At the r²SCAN+rVV10 level, a (111)-oriented surface of PbSiF6 [C2/c, #15] shows an E_vac − E_VBM of 9.46 eV.

At the PBEsol level, the (010) surface of NaCaHgAlS4 [Pc] shows an E_vac − E_VBM of 5.19 eV.

According to PBEsol, a (010)-oriented surface of TiHfZn2N4 [Pc, #7] has an E_vac − E_VBM of 4.86 eV.

According to r²SCAN+rVV10, a (11-20)-oriented surface of Sn2Na2Rb2Sb2BrCl [R3m, #160] has an E_vac − E_VBM of 3.77 eV.

According to r²SCAN+rVV10, the (110) surface of TlGeTe2 [P21/c] has an E_vac − E_VBM of 4.53 eV.

At the r2SCAN level, a (010)-oriented surface of RbB2AsO6 [Pna2_1, #33] shows an E_vac − E_VBM of 6.64 eV.

According to r2SCAN, a (100)-oriented surface of monoclinic Ga2CaO4 has an E_vac − E_VBM of 6.03 eV.

According to r²SCAN+rVV10, a (0001)-oriented surface of 1T-SnSe2 [P-3m1, #164] has an E_vac − E_VBM of 6.33 eV.

At the r2SCAN level, a (010)-oriented surface of GeBrF [Pna2_1, #33] shows an E_vac − E_VBM of 6.89 eV.

According to r²SCAN+rVV10, a (10-14)-oriented surface of AcCsS2 [R-3m, #166] has an E_vac − E_VBM of 4.52 eV.

According to r2SCAN, a (11-20)-oriented surface of Cd4HgMg4S9 [P3m1, #156] has an E_vac − E_VBM of 6.00 eV.

According to r²SCAN+rVV10, a (001)-oriented surface of V2O5 [C2, #5] has an E_vac − E_VBM of 7.86 eV.